Task: estimate the ωB97M(2) with measured sublimation enthalpies result for the reaction of W(CO)6(g) with 3 O2(g) to give W(s) and 6 CO2(g) (remark: the same calculation in ωB97M-V missed its lab check).
Answer: reaction enthalpy at 298 K -14.02 eV

Q: What does r²SCAN + transition-state theory give for V_O containing one H in amorphous In_3Hf_1Zn_2O_x (site mean) (remark: a learned potential made the glass; not checked against measurements)?
A: The base-10 logarithm of the transition-state-theory rate (per second) for metal-bound H to hydroxyl conversion over the lowest barrier, q = +1, 100 °C is -3.3, the base-10 logarithm of the transition-state-theory rate (per second) for metal-bound H to hydroxyl conversion over the lowest barrier, q = +1, 250 °C is 1.4 and the base-10 logarithm of the transition-state-theory rate (per second) for metal-bound H to hydroxyl conversion over the lowest barrier, q = +1, 400 °C is 4.1.

Q: What does DFT-HSE06 give for C on N's site next to C on N's site in Si2N2O (Cmc21) (charge 0, spin 1, about C1 symmetry, nucleus: Si with 1 O at 1.63 Å, 2 N at 1.72 to 1.73 Å and 1 C at 1.81 Å, 1.81 Å from the atom with the most spin) (remark: the isotropic part lacks core polarization)?
A: The Fermi-contact hyperfine coupling a for silicon-29 is 17.1 MHz and the anisotropic part b of the silicon-29 hyperfine interaction (where A∥ = a + 2b) is 0.60 MHz.

Q: What does r²SCAN+rVV10//rev-vdW-DF2 give for AlHCl2 on the (001) face of Al/Cu-terminated η2-CuAl in the b < c < a setting (remark: the same calculation in rev-vdW-DF2 missed its lab check on binding energies)?
A: The harmonic free energy of adsorption at 10 Pa and 200 °C is -0.93 eV, the harmonic free energy of adsorption at 10 Pa and 300 °C is -0.67 eV and the harmonic free energy of adsorption at 10 Pa and 400 °C is -0.42 eV.

Q: What does DFT-r2SCAN give for Os on Ti's site in tetragonal SrTiO3 (I4/mcm) (net spin 3 μB at charge +1 and 2 μB at charge 0) (remark: depends on the cell's size; may include a distortion of the host itself; such barriers missed their lab check, and real ones can be far lower)?
A: The classical barrier for electron capture at charge state +1 (configuration-coordinate diagram) is 0.03 eV, the Eb (Marcus), electron capture, q = +1 is 0.03 eV, the classical barrier for hole capture at charge state 0 (configuration-coordinate diagram) is 0.60 eV and the nonradiative hole capture barrier in the Marcus approximation, charge state 0 before capture is 0.67 eV.

Task: estimate the r²SCAN+rVV10 + spin-orbit coupling result for vanadium on Mo's site beside O on Te's site in free-standing monolayer 2H-MoTe2 (remark: such values missed their lab check).
Answer: ε(1+/0) − Ev -0.29 eV, donor ionization energy (1+/0) 1.33 eV, (+1/0) transition level referenced to vacuum -5.23 eV, acceptor ionization energy (0/1−) 0.42 eV, Ec − ε(0/1−) 0.62 eV and (0/-1) transition level referenced to vacuum -4.53 eV

Q: What does DFT-r2SCAN give for an O atom (bonded to 1 In, 1 Ga and 2 Zn; 3.89 Å from the defect) at interstitial H (charge +1; as a hydroxyl; nearest metals Zn at 2.5 Å, Zn at 2.5 Å, In at 2.6 Å, In at 2.7 Å and In at 2.8 Å) in amorphous phase of In-Ga-Zn-O with 1:3:2 cation stoichiometry (remark: not checked against measurements; a learned potential made the glass; without the cell's charged background, about 0.2 eV higher per unit of positive charge; with the core hole its sign may differ)?
A: The initial-state ΔBE(O 1s) vs. the O mean in the defect-free film is 0.15 eV and the initial-state O 1s core-level binding energy shift relative to the same atom in the defect-free structure is 0.02 eV.

Task: estimate the DFT-r2SCAN result for interstitial Ir in amorphous Y2Si2O7 (q = +3, average of the lowest-energy sites of the cells) (remark: this method missed its lab check; a learned potential made the glass).
Answer: NN distance around Ir 2.02 Å

Q: What does r²SCAN ΔSCF give for an N atom (bonded to 1 H at 1.02 Å and 5 Ti at 2.13 to 2.29 Å; bonded to the added H; in the electrode's outer plane against the amorphous HfO2) at interstitial H (1.0 Å outside the electrode's outer plane against the amorphous HfO2) in a stack of a-HfO2/a-SiO2 capacitor with TiN(001) top and bottom electrodes and an extra 1.7 O atoms per nm² (remark: atoms' shifts narrowly missed their lab check; one small model of the interface; the stack has a lower, rebuilt form)?
A: The N 1s core-level shift relative to the same atom in the defect-free structure is 0.82 eV.

Q: What does r²SCAN+rVV10//rev-vdW-DF2 give for HCO adsorbed on the Ru(10-15) surface at an ethylbenzene precoverage of 1.8 nm⁻² (1.69 nm² cell, PhEt: ethylbenzene) (remark: the same calculation in rev-vdW-DF2 missed its lab check on clean surfaces)?
A: The formation energy w.r.t. CH4(g) + H2O(g) + H2(g) is 0.94 eV.

Q: What does DFT-r2SCAN give for interstitial Bi in amorphous W36Si14N50 (seeded in the largest open-volume sites and relaxed, site-averaged) (remark: a learned potential made the glass)?
A: The net atomic charge of Bi from Bader analysis, saddle point of the easiest hop is 0.75 e, the atoms-in-molecules (AIM) volume of Bi at the saddle of the easiest diffusion jump is 23.5 Å3, the Bi magmom at the transition state of the easiest hop is 0 μ_B and the nearest-neighbour distance of Bi at the saddle point of the lowest-barrier hop is 2.27 Å.

Task: estimate the PBEsol ΔSCF on HSE06 geometries result for a Si atom (bonded to 1 O at 1.70 Å, 1 Si at 2.42 Å and 1 Ge at 2.47 Å; 0.0 Å from the defect's centre; at the Si0.5Ge0.5/SiO2 interface at the channel's lower face) at a Si dangling bond (backed by one Ge, one O and one Si) (charge -1; at the Si0.5Ge0.5/SiO2 interface at the channel's lower face) in a stack of HfO2/SiO2 gate stack on Si0.5Ge0.5(001) biaxially strained to Si (remark: atoms' shifts narrowly missed their lab check; one small model of the interface; the alloy is an ordered stand-in; the frozen core made Si's shifts 12% too large in test molecules).
Answer: Si 2p binding energy shift referenced to the average in the interior of defect-free Si0.5Ge0.5 -0.38 eV, Si 2p ΔBE (initial-state part, ref. mean BE inside Si0.5Ge0.5 without the defect) -0.76 eV and core-hole relaxation part of the Si 2p chemical shift with respect to the mean line inside the defect-free Si0.5Ge0.5 0.38 eV